First-principles data

compound & system & method & remark & Gibbs energy of the transition state relative to the separated reactants (Ta-O breaks, 25 °C) [kJ/mol] \\
\hline
the aqueous cleavage of the Ta-O bond of TaO(OH)2-OTaO(OH)2 (a cluster model of Ta2O5) by OH⁻ & no further explicit waters, etchant at 1 mol/L, hydrolysis & LC-ωPBE-D3(BJ)/SMD//B3LYP-D4 & this method missed its lab check; in ωB97M-V/SMD it lies below a neighboring minimum, so is no barrier from that side; includes the metal's uptake of water; the metal may hold too few waters; with so few waters the separated reactants lie too high, so the etchant seems too reactive; forms with a further bridge, which can be much lower, were left out & -50.2 \\